First-principles data

Within PBEsol, BiSnAg$_{2}$Au (P3m1) is found to have a ΔH$_{f}$ of 0.1 eV per atom.

PtRhMnTa (Pmmm) (++− spin pattern) was studied in r2SCAN, where its largest local magnetic moment (spin contribution) equals 3.450 μB.